Simulation summary

[DFT-PBEsol] isolated Mn atom on a WSe₂ monolayer under 1.5% in-plane biaxial tensile strain (remark: the same calculation in r2SCAN+rVV10 missed its lab check on barriers; a closer site of lower spin may have been missed): hopping diffusion barrier in the easiest direction = 0.277 eV
[DD-PBE0 on HSE06 geometries] m-HfO₂, interstitial silver atom, charge 0, spin 1/2, about C1 symmetry, nucleus: O with 3 Hf at 2.15 to 2.16 Å and 1 Ag at 2.18 Å, 2.18 Å from the atom with the most spin (remark: this charge is never the stable one): isotropic ¹⁷O hyperfine coupling a = -28.0 MHz, axial ¹⁷O hyperfine coupling b (A∥ = a + 2b) = -13.2 MHz, net spin on the atom (in its Voronoi cell) = 0.080 electrons
[r²SCAN+rVV10//rev-vdW-DF2] the reaction NH3* + F* → NH2* + HF* on Co/Si-terminated CoSi2(110) (remark: not checked against measurements): reaction energy (each species adsorbed separately) = 0.98 eV
[r²SCAN+rVV10 with HSE06 band edges] CdMg₃Te₄ in P4̄3m, zirconium incorporated on the magnesium sublattice, alloy with ordered site occupancies: highest stable charge = 2 e, lowest stable charge = 0.00 e